Computed values

| formula | case | functional | remark | binding energy Eb of the oxygen 1s level with respect to the vacuum level of the surface without adsorbates (calibrated to one measured line) [eV] | oxygen 1s core-electron binding energy shift (ΔCEBE) from the same level in the substrate [eV] |
|---|---|---|---|---|---|
| silylated SiO2 (α-cristobalite, (101) face) with 2.4 –OSi(CH₃)₃ and 2.4 residual OH per nm² | surface O atom (bonded to Si, and to O of the adsorbate; 5.5 Å below the adsorbate-free surface's top heavy atom) beside adsorbed atomic O, coverage = 0.61/nm2 | PBEsol ΔSCF on r2SCAN+rVV10 geometries | its lab check passed, but had no case like this; one of several forms of this termination; at best metastable, as a reacted form is lower; a bond of the surface opens; less sure, as electrons probably drifted into a level that the hole pulls down | 538.19 | 0.97 |